Calculated properties

Formula, Space group, Functional, Remark, Result, experiment
potassium aluminum molybdenum oxide KAlMo2O8, "P-3m1, no. 164", r2SCAN+rVV10, or more, mh* along the heaviest direction 50 m_0, -
strontium gallium oxide Sr3Ga2O6, "I4/mmm, no. 139", r2SCAN+rVV10, or more, mh* along the heaviest direction 50 m_0, -
zinc oxide ZnO, -, DFT (r2SCAN), -, mh* along the heaviest direction 2.68 m_0; energy separation to the next band at the valence band maximum 0.00 eV; minimum splitting between the top two valence bands near the VBM 0.00 eV; abs(Ev↑ − Ev↓) 0.00 eV, "hole mass 0.59 m_e (wurtzite, single value)"
ordered Mg0.8Hg0.2S, "R3m, no. 160", DFT (r2SCAN), or more, mh* along the heaviest direction 50 m_0, -
ordered Hg0.2Zn0.8S, "R3m, no. 160", r2SCAN+rVV10, or more, mh* along the heaviest direction 50 m_0, -
As31Be8BiCd8Si16, "P1, no. 1", DFT (r2SCAN), -, mh* along the heaviest direction 5.69 m_0; energy separation to the next band at the valence band maximum 0.08 eV; minimum splitting between the top two valence bands near the VBM 0.01 eV; abs(Ev↑ − Ev↓) 0.00 eV, -
Cu2S2Se2SiZn, "P1, no. 1", DFT (r2SCAN), -, mh* along the heaviest direction 4.68 m_0; energy separation to the next band at the valence band maximum 0.14 eV; minimum splitting between the top two valence bands near the VBM 0.09 eV; abs(Ev↑ − Ev↓) 0.00 eV, -